thermal ALD of Ti5Si3 on Si/Ti-terminated Ti5Si3(0001) from Ti(N(CH3)2)2Cl2, then SiCl4, then H2, doses: 10 Pa for 2 s then 100 Pa for 10 s then 100 Pa for 10 s, with 5 s purges / a mean-field microkinetic model on rev-vdW-DF2 (worse than guessing on published processes) (remark: this model missed its lab check; growth from the precursor alone may be false; the model has no sink for the precursor's carbon, so any that stays limits growth; some by-products' volatility is assumed; etching, with solid C favoured; that may be false, as this functional puts deposition too far uphill; the amount may depend on the film's assumed reach; the precursor alone deposits more if its residues can form a compound) / net Si growth per cycle (400 °C) -5.6 atoms/nm² / net Ti growth per cycle (400 °C) -9.4 atoms/nm²
thermal ALD of TiSi2 on Si/Ti-terminated C54-TiSi2(131) (axes a < b < c) from TiCpCl3, then Si2H6, doses: 10 Pa for 2 s then 100 Pa for 10 s, with 5 s purges / a mean-field microkinetic model on rev-vdW-DF2 (worse than guessing on published processes) (remark: this model missed its lab check; the model has no sink for the precursor's carbon, so any that stays limits growth; saturation is unsure, as dense layers rebuild the surface; no growth of TiSi2, with solid SiC favoured; that may be false, as this functional puts deposition too far uphill) / net Si growth per cycle (400 °C) 0.00 atoms/nm² / net Ti growth per cycle (400 °C) 0.00 atoms/nm²
thermal ALD of TiSi on Si-terminated TiSi(210) (axes b < c < a) from TiCpCl3, then Si2Cl6, then H2, doses: 10 Pa for 2 s then 100 Pa for 10 s then 100 Pa for 10 s, with 5 s purges / a mean-field microkinetic model on r²SCAN+rVV10//rev-vdW-DF2 (worse than guessing on published processes) (remark: this model missed its lab check; the model has no sink for the precursor's carbon, so any that stays limits growth; some by-products' volatility is assumed; no growth of TiSi, with solid SiC favoured; that may be false, as this functional puts deposition too far uphill) / net Si growth per cycle (200 °C) 0.00 atoms/nm² / net Ti growth per cycle (200 °C) 0.00 atoms/nm²